Simulation summary

Task: estimate the rVV10 result for Ti substituting for Hf (TiHf) in cubic HfFe4Pt [F-43m, #216] (1 in 4) (remark: doubtful: it includes the strain energy of another functional's geometry).
Answer: substitution energy 0.44 eV

Q: What does MS-PBEl give for Zn substituting for Sn (ZnSn) in trigonal IrSn [P-3m1, #164] (1 in 18) (remark: doubtful: it includes the strain energy of another functional's geometry)?
A: The substitution energy is 1.49 eV.

Task: estimate the HSE06 result for Cd substituting for Pd (CdPd) (site 2 of 2) in D022 TaPd3 (1 in 27).
Answer: substitution energy 1.37 eV

Q: What does r2SCAN+D3(BJ)-ATM give for Se substituting for In in In2Si2O7 [Fd-3m] (1 in 8) (remark: doubtful: the cell isn't fully relaxed)?
A: The substitution energy is 5.69 eV.

Q: What does PET-MAD-S 1.6 (machine-learned potential) give for Se substituting for N in TaMoN [P4/nmm] (1 in 8)?
A: The substitution energy is 5.25 eV.

Task: estimate the SevenNet-l3i5 (machine-learned potential) result for Co substituting for Ni (CoNi) (5-fold site) in tetragonal La2Ni3IrGe4 [P-4m2, #115] (1 in 12).
Answer: substitution energy 0.35 eV

Q: What does PET-MAD-S 1.6 (machine-learned potential) give for Ga substituting for Al (GaAl) (next to 11 Mo and 1 Nb) in orthorhombic NbMo11Al4 [Amm2, #38] (1 in 8)?
A: The substitution energy is 0.18 eV.

Task: estimate the r2SCAN result for Se substituting for N (SeN) (site 4 of 6) in triclinic SrMoN3 [P1, #1] (1 in 18).
Answer: substitution energy 0.82 eV

Q: What does MACE-MPA-0 (machine-learned potential) give for Co substituting for Sn (CoSn) in stannite Cu2HgSnTe4 (1 in 4)?
A: The substitution energy is 1.07 eV.

Task: estimate the r2SCAN result for Ga substituting for Si in ScZr4TiSi4 [P4/m] (1 in 16).
Answer: substitution energy 0.70 eV

Task: estimate the TM result for Sc substituting for Cu (site 1 of 2) in Cu3AsSe4 [I-42m] (1 in 12) (remark: doubtful: it includes the strain energy of another functional's geometry).
Answer: substitution energy -2.34 eV

Q: What does PBEsol give for Y substituting for Sr (YSr) in tetragonal SrCaBi6 [P4/mmm, #123] (1 in 4)?
A: The substitution energy is 0.32 eV.

Task: estimate the r2SCAN result for Se substituting for Te in Pd2BiTe3 [P-3m1] (1 in 18).
Answer: substitution energy 0.05 eV

Q: What does HSE06 give for Hg substituting for Au (HgAu) (next to 2 In, 4 Mg and 3 Y) in monoclinic Mg2Y3Au3In [Cm, #8] (1 in 9)?
A: The substitution energy is 0.71 eV.

Task: estimate the PBEsol result for Ge substituting for Al (GeAl) in cubic Nb6PtAl [Pm-3, #200] (1 in 4).
Answer: substitution energy -0.32 eV

Q: What does LDA give for P substituting for Se (PSe) (site 2 of 5) in monoclinic Cd7ZnSe5Te3 [Pm, #6] (1 in 10) (remark: doubtful: it includes the strain energy of another functional's geometry)?
A: The substitution energy is 1.74 eV.